{"formula": "Ti5Si3", "sg": "P63/mcm", "case": "Li substituting for Ti (15-fold site), 1 in 20", "xc": "r2SCAN+rVV10", "energy of substitution [eV]": 1.8}
{"formula": "alpha-V2O5", "sg": "Pmmn, orthorhombic", "case": "P_O defect (2-fold site), 10% P substitution", "xc": "DFT-r2SCAN", "total spin moment per cell [μB]": 1, "maximum local spin moment [μB]": 0.431}
{"formula": "Pd2AsTe", "sg": "P-6m2", "case": "(11-20) surface, 4.0 Å film", "xc": "DFT-PBEsol", "remark": "doubtful", "work function [eV]": 4.6}
{"formula": "trigonal Ga6Zr10N", "sg": "P-31m, trigonal", "xc": "MACE-MPA-0 (machine-learned potential)", "formation enthalpy [eV atom⁻¹]": -0.7}
{"formula": "trigonal Zn3MgSSe3", "sg": "P3m1, trigonal", "xc": "DFT-r2SCAN", "theoretical direct band gap [eV]": 2.202}
{"formula": "LaLuSc2Se6", "sg": "P3m1", "case": "neutral La-on-Sc antisite (site 1 of 2), 30-atom cell, from the pure elements", "xc": "DFT-r2SCAN", "remark": "doubtful: it includes the strain energy of another functional's geometry", "E_f [eV]": -0.9}
{"formula": "(100)-oriented tetragonal Pd3Se surface", "sg": "I-4, tetragonal", "case": "thickness t = 12.6 Å", "xc": "DFT-PBEsol", "remark": "doubtful: the cells may differ in a second way, such as a distortion that only some of them made, so their differences needn't come from the stated change", "average DOS within approximately ±0.2 eV of the Fermi level [states/eV per atom]": 0.727}
{"formula": "(100)-oriented tetragonal TaHfN surface", "sg": "P4/nmm, tetragonal", "case": "thickness t = 6.5 Å", "xc": "DFT-HSE06", "remark": "doubtful: it includes the strain energy of another functional's geometry", "surface energy [J/m²]": 2.7}